formula & symmetry & lab value & method & result \\
\hline
MnBPO & Pmc21 & - & r2SCAN+U and HSE06 & optical permittivity ε$_{opt}$ 7.58; ionic dielectric constant 7.99; optical refractive index 2.75; Δn 0.084; optical reflectivity at photon energies below E$_g$ 0.218; electronic polarizability α$_e$ 8.38 Å³ per formula unit \\
Na3POS3 & Cmc21 & - & HSE06 & optical permittivity ε$_{opt}$ 3.23; optical refractive index 1.80; Δn 0.157; optical reflectivity at photon energies below E$_g$ 0.081; electronic polarizability α$_e$ 16.5 Å³ per formula unit \\
Rb2SeO4 & Pnma & refractive index = 1.5582 (orthorhombic, single crystal, at 589 nm, greatest principal value) & HSE06 & optical permittivity ε$_{opt}$ 2.39; optical refractive index 1.55; Δn 0.009; optical reflectivity at photon energies below E$_g$ 0.046; electronic polarizability α$_e$ 10.0 Å³ per formula unit \\
HfSnO$_4$ & I-4m2 & - & HSE06 & optical permittivity ε$_{opt}$ 3.61; optical refractive index 1.90; Δn 0.014; optical reflectivity at photon energies below E$_g$ 0.096; electronic polarizability α$_e$ 9.26 Å³ per formula unit \\
Ba$_3$MgMo$_2$O$_9$ & C2 & - & r2SCAN+U and HSE06 & optical permittivity ε$_{opt}$ 5.19; ionic dielectric constant 19.2; optical refractive index 2.28; Δn 0.055; optical reflectivity at photon energies below E$_g$ 0.152; electronic polarizability α$_e$ 28.1 Å³ per formula unit \\
inverse spinel magnesium indate & Imma & - & r2SCAN & optical permittivity ε$_{opt}$ 3.99; ionic dielectric constant 6.19; optical refractive index 2.00; Δn 0.030; optical reflectivity at photon energies below E$_g$ 0.111; electronic polarizability α$_e$ 10.5 Å³ per formula unit \\
DySBr & Pmmn & - & HSE06 & optical permittivity ε$_{opt}$ 4.23; optical refractive index 2.06; Δn 0.229; optical reflectivity at photon energies below E$_g$ 0.120; electronic polarizability α$_e$ 10.7 Å³ per formula unit \\
BaTi$_3$(BO$_3$)$_4$ & C2 & - & r2SCAN+U and HSE06 & optical permittivity ε$_{opt}$ 3.86; ionic dielectric constant 10.7; optical refractive index 1.96; Δn 0.090; optical reflectivity at photon energies below E$_g$ 0.106; electronic polarizability α$_e$ 25.3 Å³ per formula unit \\